r²SCAN run on HfCoNiSi2 (space group I-4m2, #119) finished: volume = 13.2 Å³/atom
PET-OMat-S (machine-learned potential) run on InAlSb2 (space group P3m1, #156), point defect In_Al^0, pure-element reservoirs, 36-atom supercell finished: formation enthalpy = 0.00 eV
GGA-PBEsol run on rutile TiO2 (space group P42/mnm), neutral F interstitial, 24-atom cell finished: maximum host-atom displacement = 1.690 angstrom
PBE+D3 run on In2GaAl2P5 (space group Cm, #8), point defect Vac_P^0 (next to 2 Al and 2 Ga), pure-element reservoirs, 30-atom supercell (remark: doubtful: it includes the strain energy of another functional's geometry) finished: formation enthalpy = 3.95 eV
GGA-PBE run on CuSnO2, sheet (remark: doubtful) finished: electronic DOS in a window of about ±0.4 eV centered on the Fermi energy = 0.346 states/eV per atom
GGA-PBEsol run on NaPt2Se3 (space group P63mc, #186), point defect Sb_Se (site 2 of 2), sublattice concentration 1/12 finished: substitution energy = 1.08 eV
GGA-PBE run on LaAgOS (lanthanum silver oxysulfide) (space group P4/nmm, #129), (100) face, d_slab = 4.1 Å finished: computed E_g = 1.43 eV
revTPSS run on (001) tetragonal gamma-lithium aluminum oxide surface, d_slab = 9.4 Å finished: E_vac − E_CBM = 2.38 eV